DFT results

compound & symmetry & system & method & remark & result \\
\hline
Al-doped rutile TiO2 with 2 Al replacing Ti and 1 O vacancy per 8 formula units & - & (001) film with in-plane lattice fixed to RuO2, most favorable arrangement found, space group Cm, No. 8, a ≤ b in the ideal rutile frame & r2SCAN+rVV10 & not checked against measurements; the film keeps a shear from its dopants' order; undoped rutile TiO2 comes out much too soft; includes local shifts around the defects & ionic polarization from formal charges 11.2 μC/cm² \\
monoclinic zirconium oxide & - & complex formed by an Al dopant on a Zr site and an interstitial F atom, charge -1, spin 1/2, about C1 symmetry, nucleus: O with 1 O at 2.07 Å and 3 Zr at 2.21 to 2.26 Å, part of the defect and with the most spin & PBEsol on HSE06 geometries & this charge is never the stable one & isotropic ¹⁷O hyperfine coupling a -35.9 MHz; axial ¹⁷O hyperfine coupling b (A∥ = a + 2b) -83.7 MHz; quadrupole coupling eQVzz/h of ¹⁷O -7.36 MHz; net spin on the atom (in its Voronoi cell) 0.539 electrons \\
rhenium & P6_3/mmc, hexagonal & Nb diffusion via vacancies, substitutional on the Re site, paired with V_Re & DFT-r2SCAN & - & Bader charge of Nb (at the transition state) 1.14 e; magnetic moment of Nb (at the transition state) 0 μB; relaxation volume (at the transition state) 0.2 Å³; shortest Nb-Re distance (at the transition state) 2.70 Å \\
zircon (ZrSiO4) & - & Y dopant on a Zr site, charge +1, spin 1, about C1 symmetry, nucleus: O with 1 Si at 1.60 Å, 1 Zr at 2.17 Å and 1 Y at 2.34 Å, 3.15 Å from the atom with the most spin & DFT-HSE06 & - & net p spin on the atom (in its PAW sphere) 0.060 electrons \\
chlorinated α-Al2O3(0001) surface: 5.1 terminal Cl per nm², 5.1 bridging OH per nm² & - & reaction O-H* + TiCl4 → O-TiCl3* + HCl (first ligand exchange), lateral cell size 1.37 nm² & RPBE//r2SCAN+rVV10 & not checked against measurements & adsorption energy before reaction (negative if bound) 0.12 eV; reaction energy (from the separated reactants to the separated products) 3.03 eV; reaction energy (from the separated reactants to the separated products, at the best site found) 3.24 eV; reaction energy (from the separated reactants to the adsorbed products, before desorption) 3.07 eV; desorption energy of the gaseous product -0.04 eV \\
B–N bond cleavage in B(NH2)2–NHB(NH2)2 (cluster model of BN) by aqueous F⁻ & - & 3 additional explicit water molecules, 1 M etchant, associative mechanism & ωB97M-V/SMD//B3LYP-D4 & this method missed its lab check & Gibbs energy of the product complex relative to the separated reactants (25 °C) 51.3 kJ/mol \\
one Bi atom on free-standing graphene with a four-atom hole (one C and its three neighbours) whose 6 rim atoms each carry one H & - & - & rev-vdW-DF2 on r2SCAN+rVV10 geometries & not checked against measurements & barrier to pass through the sheet from its deepest site 1.22 eV \\
alpha-quartz SiO2 & P3221 & S on O's site next to interstitial F, charge 0, spin 1/2, about C1 symmetry, nucleus: O with 2 Si at 1.61 to 1.62 Å, 3.19 Å from the atom with the most spin & r2SCAN on HSE06 geometries & - & quadrupole coupling eQVzz/h of ¹⁷O -5.20 MHz; net spin on the atom (in its Voronoi cell) 0.014 electrons \\
amorphous In-Zn oxide (In:Zn = 1:2) & - & Zn atom (neighbours O at 1.94, 1.97 and 1.98 Å; H at 1.66 Å; nearest metal Zn at 2.86 Å; 1.66 Å from the defect) at an O vacancy holding one H (charge -1; as H on metal; the missing O was bonded to 2 In and 2 Zn; nearest metals Zn at 1.9 Å, In at 2.1 Å, Zn at 2.4 Å, In at 2.5 Å and Zn at 2.9 Å) & HSE06 on r2SCAN geometries & such values missed their lab check; a learned potential made the glass; it may ionize in a larger cell; metals trap two of the electrons, and in HSE06 such forms are almost never as stable as charge +1; includes a lasting rearrangement of the glass & quadrupole coupling C_Q of ⁶⁷Zn -12.5 MHz; field-gradient asymmetry η 0.70 \\
C₃≡Si• centre near the nitrided SiO2/4H-SiC interfaces on the polar faces & - & 0.7 Å into the 4H-SiC from interface 1, the Si face, (0001), of 4H-SiC against nitrided SiO2, total charge 0, reaction: Si• + H2S → Si-SH + H & LC-ωPBE & one path at one site in one model; the bonds that change differ from those named; the end is hardly a minimum; not checked against measurements & energy of the final state relative to the neutral dangling bond alone and H2S in the gas 0.98 eV \\
SiBrCl adsorbate on a Mo/Si-terminated (110) slab of tetragonal MoSi2 & - & - & rev-vdW-DF2 & some starts fell apart, so it may be short-lived & shortest bond from adsorbate Si to surface Si 2.27 Å; shortest bond from adsorbate Si to surface Mo 2.96 Å; shortest bond from adsorbate Br to surface Mo 2.77 Å; Cl-Si bond length within the adsorbate 2.10 Å; Si-Br bond length within the adsorbate 2.41 Å \\
the reaction Al(acac)(CH3)* → Al(CH3)* + acac* on Rh(100) & - & acac: acetylacetonate & harmonic transition-state theory on r2SCAN+rVV10//rev-vdW-DF2 & the same calculation in rev-vdW-DF2 missed its lab check on barriers & log10 of the forward rate constant in s⁻¹ (200 °C) 0.5; log10 of the forward rate constant in s⁻¹ (300 °C) 2.8; log10 of the forward rate constant in s⁻¹ (400 °C) 4.4; log10 of the backward rate constant in s⁻¹ (300 °C, per site at unit coverages) 7.1 \\
free-standing ZrO2 slab (parent phase: tetragonal P42/nmc, orientation: (101), cation layers: 6) & - & bare slab with 2 Ga replacing Zr in the second cation layer and 1 oxygen vacancy per 45 Å² in-plane cell, indices in the 3.6 × 3.6 × 5.2 Å basis & r2SCAN+rVV10 & this method missed its lab check; the doped film is only metastable with the dopants in the middle & segregation energy from the film's middle (negative if favorable) -0.405 eV per Ga \\
SiH3SiH2SiH2 adsorbed on Si-terminated tetragonal WSi2(112) precovered with 6.4 Br per nm² & - & 1.24 nm² cell & RPBE//rev-vdW-DF2 & the same calculation in rev-vdW-DF2 missed its lab check on clean surfaces; the surface itself rearranges; the layer rearranges into a lower form than its reference & formation energy (against SiH4(g) and H2(g)) 1.83 eV; change in adsorption energy from the clean surface (positive if weaker) 2.06 eV \\
amorphous oxide of Ga and Zn in the atomic ratio 1:2 & - & O atom (neighbours Ga at 1.86 Å (which has 4 O), Zn at 2.02 Å (3 O), Zn at 2.03 Å (5 O), Zn at 2.15 Å (4 O); 2.67 Å from the defect) at an O vacancy (charge 0; the missing O was bonded to 1 Ga and 3 Zn; nearest metals Zn at 1.5 Å, Ga at 1.7 Å, Zn at 2.2 Å, Zn at 2.2 Å and Zn at 3.3 Å) & LAK ΔSCF on r2SCAN geometries & not checked against measurements; a learned potential made the glass & core-level O 1s binding-energy shift (relative to its element's mean in the defect-free film) -0.35 eV \\
amorphous GeO2 & - & reaction Ge-O + HBr → Ge-Br + H-O of one molecule with one Ge-O bond, at one 1.75 Å bond picked as typical, with the attacked Ge bonded to 4 O, and the leaving O to 2 Ge at an angle of 135° to the bond & r2SCAN+rVV10 & a learned potential made the glass & zero-point correction to the energy of the molecule beside the bond before it reacts (relative to the free gas and the empty glass) 0.03 eV \\
mono-H diamond(100)-(2×1), one H per dimer atom & - & etch step (*C)2(*CH)CH → the surface without it + CH2(g) (CH2 leaving, with its neighbour's H), A = 1.01 nm² per surface cell & r2SCAN+rVV10 & not checked against measurements & reaction energy (to the separated products, at the best site found) 10.43 eV \\
amorphous Ga-Zn oxide (Ga:Zn = 5:1) & - & Ga atom (bonded to 4 O; to 5 O without the defect; 2.27 Å from the defect) at an O vacancy holding one H (charge +1; as H on metal; the missing O was bonded to 3 Ga; nearest metals Ga at 1.9 Å, Ga at 2.0 Å, Ga at 2.3 Å, Ga at 3.4 Å and Ga at 3.4 Å) & DFT-r2SCAN & such values missed their lab check; a learned potential made the glass; the sign means little, as η is near 1 & quadrupole coupling C_Q of ⁷¹Ga -13.9 MHz; field-gradient asymmetry η 0.94 \\
aniline adsorbed on GaAs(100)-(2×2), ending in As-S pairs & - & coverage 0.78 per nm², intact & r2SCAN+rVV10 & - & shortest nonbonded distance from adsorbate N to surface As 2.85 Å; largest change in C-N bond length on adsorption 0.015 Å \\
ordered Hf0.5Zr0.5O2 & Pc, monoclinic & complex formed by a Mg dopant on a Hf site and a W dopant on a Hf site, polar orthorhombic phase, Hf and Zr in alternate (001) planes, charge 0, atom: W with 7 O at 1.79 to 2.22 Å, part of the defect & HSE06 ΔSCF on r2SCAN geometries & such values missed their lab check, which had only other elements & core-level W 4f binding-energy shift (relative to W on Hf's site at charge +2) -0.41 eV \\
gaseous SbCl2(NHtBu) & - & name: (tert-butylamido)dichloroantimony & r2SCAN-D4//ωB97X-D3(BJ) & not checked against measurements & vertical ionization energy 8.76 eV; adiabatic electron affinity 1.53 eV; anion vertical detachment energy 2.71 eV \\
aqueous conversion of [Ga(C8H4O4)(H2O)4]⁺ (octahedral, singlet, ligand bound by 2 carboxyl O) to [Ga(C8H5O4)(OH)(H2O)3]⁺ (trigonal bipyramidal, singlet, ligand bound by 1 carboxyl O, protonated at carboxyl O) & - & balanced by liquid water; ligand, in any protonation state: phthalate & LC-ωPBE-D3(BJ)/SMD//B3LYP-D4 with no outer waters & not checked against measurements & standard Gibbs energy change at 25 °C 15.8 kJ/mol \\
amorphous oxide of Ga and Zn in the atomic ratio 2:1 & - & Ga atom (bonded to 4 O; 3.99 Å from the defect) at an O vacancy (charge 0; the missing O was bonded to 2 Ga and 1 Zn; nearest metals Ga at 1.5 Å, Ga at 1.6 Å, Zn at 3.3 Å, Ga at 3.3 Å and Ga at 3.5 Å) & DFT-r2SCAN & such values missed their lab check; a learned potential made the glass & quadrupole coupling C_Q of ⁷¹Ga 19.7 MHz; field-gradient asymmetry η 0.76 \\
hydroxylated bixbyite In2O3(111) with 3.4 bridging OH/nm² & - & reaction O-InMe2* → O-In(CH2)* + CH4 (hydrogen transfer between ligands; following O-H* + InMe3 → O-InMe2* + CH4; the grafted In is bonded to one O and one OH of the surface), lateral cell area of 1.78 nm² & transition-state theory on RPBE//r2SCAN+rVV10 & not checked against measurements; a spin crossing wasn't calculated; charge probably enters the slab's conduction band, so it's sensitive to the k-mesh and method; this method's largest rise lies between other states & log10 of the rate constant of crossing the barrier in s⁻¹ (100 °C) -9.2; log10 of the rate constant of crossing the barrier in s⁻¹ (200 °C) -4.5; log10 of the rate constant of crossing the barrier in s⁻¹ (300 °C) -1.4; log10 of the rate constant of crossing the barrier in s⁻¹ (400 °C) 0.8 \\
antimonselite (antimony(III) selenide) & - & I dopant on a Se site, Wyckoff position 4c, coordinated by 3 Sb at an average distance of 2.76 Å & DFT-HSE06 & a lower state may be missing; this method missed its lab check & highest stable charge 1 e; lowest stable charge -1 e \\
protonolysis reaction WO2ClF(g) + HF(g) → WO2F2(g) + HCl(g) & - & - & ωB97X-D3(BJ) & - & W-F distance (new bond in the first product) 1.85 Å; W-F Mayer bond order (new bond in the first product) 0.96; Hirshfeld charge on the W in the first product 1.00 e; H-Cl distance (new bond in the second product) 1.28 Å; H-Cl Mayer bond order (new bond in the second product) 0.99 \\
gas-phase formation of GeH3Cl and BH2Cl from GeH2Cl2 and BH3 via ligand exchange & - & - & ωB97X-D3(BJ) & - & Ge-H distance (new bond in the first product) 1.53 Å; Ge-H Mayer bond order (new bond in the first product) 0.95; Hirshfeld charge on the Ge in the first product 0.33 e \\
the aqueous equilibrium [La(HO2)2(H2O)5]⁺ ⇌ [La(HO2)2(OH)(H2O)3] + H2O + H⁺ & - & ligand, in any protonation state: peroxide & PBE0-D3(BJ)/SMD//B3LYP-D4 with no outer waters and a literature proton hydration energy & the same calculation in ωB97M-V/SMD missed its lab check; the method's mean absolute error on like measurements is 4.1 log units & pKa at 25 °C 13.9 \\
ordered Mg0.75Cd0.25Te & P-43m, cubic & Ni dopant on a Cd site, alloy with ordered site occupancies & DD-RSH-CAM & this method missed its lab check on levels & emission width at 300 K (hole capture at charge -1) 0.25 eV \\
uncovered (110) surface of SnO2 with the rutile structure & - & ordered monolayer of the phosphonic acid C10H6F17O3P (R-PO(OH)2 → RPO3H* + H*, R = 1H,1H,2H,2H-perfluorodecyl, H* on a surface anion), molecular coverage 1.86 nm⁻², 2 per periodic cell & BEEF-vdW on rev-vdW-DF2 geometries & not checked against measurements; sensitive to the slab's thickness; protons moved, so the layer isn't quite the equation's product & reaction energy per molecule (from the uncoated surface and the gas, negative if favourable) -3.90 eV \\
elementary step HCOOH(ad) → COOH(ad) + H(ad) on acac-modified Ir(111) (ligand density 3.1 nm⁻²) & - & 1.61 nm² cell, acac: acetylacetonate & rev-vdW-DF2 & this method missed its lab check on clean surfaces' barriers; the layer has a lower arrangement that the search missed; counts from the reactant's rearranged layer; the top may be too high, as its layer is in a higher form than the reactant's; the search may have missed a lower arrangement of the layer; it binds differently on the clean surface; the clean surface's cell may differ in width & energy of the transition state less that on the clean surface, both relative to the gas 0.12 eV \\
amorphous In-Zn oxide (In:Zn = 2:1) & - & In atom (bonded to 6 O; 2.99 Å from the defect) at interstitial H (charge +1; as a hydroxyl; nearest metals In at 2.6 Å, In at 2.7 Å, In at 2.8 Å, In at 2.9 Å and In at 3.0 Å) & LAK on r2SCAN geometries & such values missed their lab check, which had only other elements; a learned potential made the glass & quadrupole coupling C_Q of ¹¹⁵In 196 MHz \\